Compound & Case & Theory & Molar entropy at 298 K and 1 bar referenced to the isolated reactants [J/(mol K)] & Length of the additional Ir-Al bond between the two reactants [angstrom] & Mayer bond order of the additional Ir–Al bond between the two reactants & sum of Hirshfeld charges on the atoms of the first reactant [e] \\
\hline
reactant complex of the gas-phase ligand exchange Ir(EtCp)(CO)2 + AlH3 → IrH(CO)2 + AlH2(EtCp) & singlet state & ωB97X-D3(BJ) & -157.5 & 2.65 & 0.47 & 0.42 \\